DFT results

IrRu2W(212) surface (space group P4/mmm, no. 123); r2SCAN meta-GGA; specific surface energy: 3.1 J m-2
orthorhombic CrAg2O4(100) surface, no spin; r2SCAN meta-GGA; specific surface energy: 0.5 J m-2